DFT results

| crystal | space group | method | result |
|---|---|---|---|
| AlNOF4 | Pc | BSE on r2SCAN | O K-edge XLD 15.15 Mb; energy of the first O K-edge peak below the conduction band minimum (BSE) 6.7 eV |
| monoclinic CuCdZnAlTe4 | Pc, No. 7 | r2SCAN meta-GGA | crystallographic density Dx 5.49 g cm⁻³; formation energy with respect to competing phases 10 meV/atom; cohesion energy 2.87 eV atom⁻¹ |